the gas-phase dissociative ionization e⁻ + AlMe2(NC4H8) → AlMe2 + NC4H8⁺ (rearranged) + 2 e⁻, ligand: pyrrolidino | B2GP-PLYP-D3(BJ)//ωB97X-D3(BJ) (remark: not checked against measurements) | thermodynamic threshold energy at 0 K: 9.23 eV
gas-phase dissociative ionization e⁻ + P(SiMe3)Cl2 → PCl2 + SiMe3⁺ + 2 e⁻ | ωB97M-V//ωB97X-D3(BJ) (remark: not checked against measurements) | thermodynamic threshold energy at 0 K: 9.03 eV
the gas-phase dissociative ionization e⁻ + Hf(NMe2)2(NEtMe) → Hf(NMe2)(NEtMe) + NMe2⁺ (rearranged) + 2 e⁻ | r2SCAN-D4//ωB97X-D3(BJ) (remark: not checked against measurements) | thermodynamic threshold energy at 0 K: 10.05 eV
the gas-phase dissociative electron attachment e⁻ + Mg(NHMe)(NEtMe) → Mg(NHMe) + NEtMe⁻ | B2GP-PLYP-D3(BJ)//ωB97X-D3(BJ) (remark: not checked against measurements) | thermodynamic threshold energy at 0 K: 2.36 eV
gas-phase DI channel e⁻ + GaCl$_{2}$(NiPr$_{2}$) → 2e⁻ + GaCl(NiPr$_{2}$)⁺ + Cl | B2GP-PLYP-D3(BJ)//ωB97X-D3(BJ) (remark: not checked against measurements) | thermodynamic threshold energy at 0 K: 10.81 eV
the gas-phase ion-pair formation e⁻ + AsMe2(NHtBu) → AsMe(NHtBu)⁺ + CH3⁻ + e⁻ | r2SCAN-D4//ωB97X-D3(BJ) (remark: not checked against measurements) | thermodynamic threshold energy at 0 K: 8.82 eV
the gas-phase ion-pair formation e⁻ + GeMe3(SMe) → GeMe3⁺ + SMe⁻ + e⁻ | CCSD(T)//ωB97X-D3(BJ) (remark: not checked against measurements) | thermodynamic threshold energy at 0 K: 7.96 eV
gas-phase dissociative electron attachment e⁻ + Nb(NMe2)2 → Nb(NMe2)⁻ + NMe2 | CCSD(T)//ωB97X-D3(BJ) (remark: not checked against measurements) | thermodynamic threshold energy at 0 K: 3.05 eV
gas-phase dissociative ionization e⁻ + ZrCl2(NMe2) → ZrCl2 + NMe2⁺ (rearranged) + 2 e⁻ | ωB97M-V//ωB97X-D3(BJ) (remark: not checked against measurements) | thermodynamic threshold energy at 0 K: 9.85 eV
gas-phase ion-pair formation e⁻ + Sc(OH)(OEt)2 → Sc(OH)(OEt)⁺ + OEt⁻ + e⁻ | ωB97M-V//ωB97X-D3(BJ) (remark: not checked against measurements) | thermodynamic threshold energy at 0 K: 9.04 eV
electron-impact ion-pair formation from gas-phase TaCl$_{4}$Br giving TaCl$_{4}$⁺ and Br⁻ | CCSD(T)//ωB97X-D3(BJ) (remark: not checked against measurements) | thermodynamic threshold energy at 0 K: 6.79 eV
gas-phase dissociative ionization e⁻ + YCl3(OMe2) → YCl3 + Me2O⁺ + 2 e⁻ | CCSD(T)//ωB97X-D3(BJ) (remark: not checked against measurements) | thermodynamic threshold energy at 0 K: 11.41 eV
the gas-phase ion-pair formation e⁻ + P(NHMe)3 → P(NHMe)2⁺ + NHMe⁻ + e⁻ | ωB97M-V//ωB97X-D3(BJ) (remark: not checked against measurements) | thermodynamic threshold energy at 0 K: 8.37 eV
the gas-phase dissociative electron attachment e⁻ + TeH(OtBu) → Te(OtBu)⁻ + H | r2SCAN-D4//ωB97X-D3(BJ) (remark: not checked against measurements) | thermodynamic threshold energy at 0 K: 0.78 eV
gas-phase dissociative electron attachment e⁻ + Cr(CO)4(SMe2) → Cr(CO)4⁻ + Me2S | ωB97M-V//ωB97X-D3(BJ) (remark: not checked against measurements) | thermodynamic threshold energy at 0 K: -0.11 eV
the gas-phase dissociative ionization e⁻ + TePhCl → TePh + Cl⁺ + 2 e⁻ | r2SCAN-D4//ωB97X-D3(BJ) (remark: not checked against measurements) | thermodynamic threshold energy at 0 K: 15.59 eV
gas-phase ion-pair formation e⁻ + Hf(GeH3)(NMe2)3 → Hf(NMe2)3⁺ + GeH3⁻ + e⁻ | B2GP-PLYP-D3(BJ)//ωB97X-D3(BJ) (remark: not checked against measurements) | thermodynamic threshold energy at 0 K: 6.95 eV
the gas-phase ion-pair formation e⁻ + ReO(NMe2) → ReO⁻ + NMe2⁺ (rearranged) + e⁻ | PBE0-D3(BJ)//ωB97X-D3(BJ) (remark: not checked against measurements) | thermodynamic threshold energy at 0 K: 8.27 eV
the gas-phase dissociative ionization e⁻ + CoF(CO)3 → Co(CO)3 + F⁺ + 2 e⁻ | CCSD(T)//ωB97X-D3(BJ) (remark: not checked against measurements; some of this molecule's thresholds have a large triples correction; a ground state's spin is unsure; spin-contaminated) | thermodynamic threshold energy at 0 K: 21.60 eV
gas-phase dissociative ionization e⁻ + Ir(NMe2)2 → Ir(NMe2) + NMe2⁺ (rearranged) + 2 e⁻ | PBE0-D3(BJ)//ωB97X-D3(BJ) (remark: not checked against measurements) | thermodynamic threshold energy at 0 K: 9.25 eV
gas-phase ion-pair formation e⁻ + SiPhF3 → SiPhF2⁺ + F⁻ + e⁻ | CCSD(T)//ωB97X-D3(BJ) (remark: not checked against measurements) | thermodynamic threshold energy at 0 K: 10.80 eV
gas-phase dissociative ionization e⁻ + Si(NMe2)2(NEtMe) → Si(NMe2)(NEtMe) + NMe2⁺ (rearranged) + 2 e⁻ | B2GP-PLYP-D3(BJ)//ωB97X-D3(BJ) (remark: not checked against measurements) | thermodynamic threshold energy at 0 K: 7.74 eV
gas-phase ion-pair formation e⁻ + LaCp2Br → LaCp2⁺ + Br⁻ + e⁻ | ωB97M-V//ωB97X-D3(BJ) (remark: not checked against measurements) | thermodynamic threshold energy at 0 K: 6.12 eV
gas-phase dissociative electron attachment e⁻ + TeMe(OSiMe3) → TeMe + OSiMe3⁻ | ωB97M-V//ωB97X-D3(BJ) (remark: not checked against measurements) | thermodynamic threshold energy at 0 K: -0.17 eV
gas-phase ion-pair formation e⁻ + Fe(acac)3 → Fe(acac)2⁺ + acac⁻ + e⁻, acac: acetylacetonato | ωB97M-V//ωB97X-D3(BJ) (remark: not checked against measurements) | thermodynamic threshold energy at 0 K: 6.22 eV
the gas-phase dissociative electron attachment e⁻ + InCl3(NCMe) → InCl2(NCMe)⁻ (as loosely held pieces) + Cl, NCMe: acetonitrile | CCSD(T)//ωB97X-D3(BJ) (remark: not checked against measurements) | thermodynamic threshold energy at 0 K: 0.72 eV
gas-phase dissociative ionization e⁻ + Y(OH)(OiPr)2 → Y(OH)(OiPr)⁺ + OiPr + 2 e⁻ | ωB97M-V//ωB97X-D3(BJ) (remark: not checked against measurements) | thermodynamic threshold energy at 0 K: 10.28 eV
gas-phase dissociative ionization e⁻ + Hf(NMe2)3(OSiH3) → Hf(NMe2)3 + SiH3O⁺ (rearranged) + 2 e⁻ | ωB97M-V//ωB97X-D3(BJ) (remark: not checked against measurements) | thermodynamic threshold energy at 0 K: 12.35 eV
gas-phase ion-pair formation e⁻ + Pt(MeCp)HMe2 → PtHMe2⁺ + MeCp⁻ + e⁻ | B2GP-PLYP-D3(BJ)//ωB97X-D3(BJ) (remark: not checked against measurements) | thermodynamic threshold energy at 0 K: 8.76 eV
gas-phase dissociative electron attachment e⁻ + InMe3(OMe2) → InMe2(OMe2)⁻ (as loosely held pieces) + CH3 | CCSD(T)//ωB97X-D3(BJ) (remark: not checked against measurements) | thermodynamic threshold energy at 0 K: 1.77 eV
gas-phase dissociative electron attachment e⁻ + YEt2(OH) → YEt2⁻ (rearranged) + OH | PBE0-D3(BJ)//ωB97X-D3(BJ) (remark: not checked against measurements) | thermodynamic threshold energy at 0 K: 4.64 eV
the gas-phase dissociative ionization e⁻ + ZrF2(NMe2)2 → ZrF2(NMe2) + NMe2⁺ (rearranged) + 2 e⁻ | B2GP-PLYP-D3(BJ)//ωB97X-D3(BJ) (remark: not checked against measurements) | thermodynamic threshold energy at 0 K: 9.57 eV